{"compound": "Sc₄IrCoNi₂", "space_group": "R3̄m, rhombohedral", "system": "(112̄0) surface, 8.9 Å slab", "method": "PBEsol", "calculated band gap [eV]": 0.00}